1. orthorhombic Hf3AuN (Cmcm): DFT (r2SCAN) electronic DOS at the Fermi energy 0.53 per eV per atom
2. orthorhombic Ru5RhGa6 (Immm): DFT (r2SCAN) elastic tensor component C44 117 GPa, elastic tensor component C55 84.9 GPa, elastic tensor component C66 115 GPa
3. orthorhombic BiCr2IrO8 (Cmmm): r2SCAN+U on-site magnetic moment m_Cr 2.31 Bohr magnetons, on-site magnetic moment m_Ir -0.65 Bohr magnetons
4. trigonal ZnGeTeO6 (P312): r2SCAN + SOC r²SCAN bandgap including SOC 2.70 eV
5. cubic ScRu2 (Fd-3m): DFT (r2SCAN) slope of ln(magnetic moment) vs. ln(volume) 6.51, K 200 GPa
6. FrHgI3 (C2/m): r2SCAN+rVV10 Vzz(Fr) 9.56 ×10²¹ V/m², quadrupole asymmetry parameter for francium 0.53
7. tetragonal ScRh4Sn3 (I4/mmm): DFT (r2SCAN) unscreened Drude plasma frequency ħω_p 3.24 eV, smallest principal value of unscreened ħω_p 2.94 eV, position of the lowest plasmon resonance 16.86 eV, solar absorptance of an opaque sample 47 %, visible light transmittance of a 10 nm film 29 %, spectral extent of optical hyperbolicity 0.00 eV
8. MgAlCrO4 spinel (Imma): hybrid DFT (HSE06) calculated Eg^dir 5.25 eV
9. tetragonal Zr10VBi5 (I422): DFT (r2SCAN) average QTAIM atomic volume of Zr 19.0 Å^3, average QTAIM atomic volume of V 19.7 Å^3, average QTAIM atomic volume of Bi 31.6 Å^3
10. tetragonal SrRuO4 (I4_1/amd): hybrid DFT (HSE06) calculated band gap 2.49 eV
11. monoclinic TlDyP2Se6 (P2_1): r2SCAN+rVV10 shifted to the HSE06 gap refractive index in the long-wavelength limit 2.77, high-frequency relative permittivity 7.70, real refractive index (589 nm) 3.07, Δn(λ → ∞) 0.094, birefringence at a wavelength of 589 nm 0.096, direct absorption onset at α = 1 μm⁻¹ 2.43 eV
12. Cs2HfTe3O12 (R-3m): DFT (r2SCAN) Cs 5p orbital occupancy per atom 6.0, barycentre of the filled part of the Cs 5p band referenced to the valence band edge Ev -5.68 eV, Hf 5d orbital occupancy per atom 1.7, barycentre of the filled part of the Hf 5d band referenced to the valence band edge Ev -3.11 eV, Te 5s orbital occupancy per atom 0.7, barycentre of the filled part of the Te 5s band referenced to the valence band edge Ev -9.71 eV
13. K2IBr (R-3m): r2SCAN+rVV10 mean net atomic charge of K from Bader analysis 0.83 e, mean net atomic charge of I from Bader analysis -0.82 e, mean net atomic charge of Br from Bader analysis -0.85 e
14. tetragonal Ni2As (P4/nmm): DFT (r2SCAN) electronic DOS at the Fermi energy 0.90 per eV per atom
15. Fr2NaTbI6 (Fm-3m): r2SCAN+rVV10 ΔHf -1.67 eV atom⁻¹
16. orthorhombic Mg6Ni2Ga (Immm): DFT (r2SCAN) mean net atomic charge of Mg from Bader analysis 1.41 e, mean net atomic charge of Ni from Bader analysis -3.03 e, mean net atomic charge of Ga from Bader analysis -2.38 e